According to r2SCAN+rVV10, a neutral I-site vacancy in Cs₈PdI₆ (space group Fm3̄m, No. 225) has a change of the net moment by a vacancy of 1 μB.
At the r2SCAN level, interstitial He in NaPd2PtSi2 (space group Imm2) shows a change of the cell's net moment with one He atom added of 0.00 μB.
At the r2SCAN level, Sr₃LuInO₆ (space group R3̄c, No. 167) shows a density of 6.54 g/cm³, an energy above competing phases of 36 meV/atom and a cohesive energy of 5.57 eV/atom.
According to r2SCAN, TiFeGe (space group Pnma) has a largest atomic moment of 2.48 μB, a magnetisation of 0.55 T, a size of the spin polarisation at Fermi level of 43 % and a lead of parallel spins over the best other order of 44 meV per magnetic atom.
At the DD-r2SCANH with spin-orbit coupling level, Sr₂C₃ (space group C2/m, No. 12) shows a calculated band gap of 1.93 eV.
At the r2SCAN+U, scaled to measurement level, SrTiF₆ (space group P4₂/mcm, No. 132) (ion: Mn2+, site: Sr) shows an energy of Mn²⁺'s emission from r2SCAN+U of 2.54 eV.
According to r2SCAN+rVV10, averaged at 300 K, AlGeSbO6 (space group P42nm) has a mean hole mass of 1.38 mₑ.
According to HSE06, Ti₃O₃N₂ (space group Amm2, No. 38) has a volume of 11.2 Å³/atom.
According to r2SCAN, Ag₁₂Re₄O₁₆Te₃Se (space group R3, No. 146) has a density of 6.21 g/cm³, an energy above competing phases of 47 meV/atom and a cohesive energy of 4.22 eV/atom.
According to r2SCAN+rVV10, ordered Mg₀.₅Zn₀.₅SnSb₂ (space group I4̄2m, No. 121) has a density of 5.17 g/cm³, an energy above competing phases of 25 meV/atom and a cohesive energy of 2.80 eV/atom.
At the r2SCAN+D4, with faces that a learned potential relaxed and DFT didn't level, Y₃C (space group C2/m, No. 12) shows a formation energy of a 5 nm particle, from slabs that a learned potential relaxed and DFT didn't of -0.025 eV per atom.
According to r2SCAN, Y2NiZn (space group Amm2) has a density of 5.76 g/cm³, an energy above competing phases of 38 meV/atom, a cohesive energy of 3.93 eV/atom and a states at Fermi level of 0.85 per eV per atom.
At the r2SCAN level, the (100) surface of BeSi3As2 (space group P-4m2) (remark: may be polar) shows a surface energy of 1.30 J/m2.
At the r2SCAN level, TaSiSb (space group P4/nmm, No. 129) shows a density of 10.06 g/cm³, an energy above competing phases of 67 meV/atom, a cohesive energy of 5.38 eV/atom and a states at Fermi level of 0.20 per eV per atom.
According to r2SCAN, NdNi₄In (space group F4̄3m, No. 216) has a shear modulus of 48 GPa and a Young's modulus of 130 GPa.
At the r2SCAN+rVV10 level, RbK₂BiSe₃ (space group P2₁3, No. 198) shows a volume of 33.9 Å³/atom.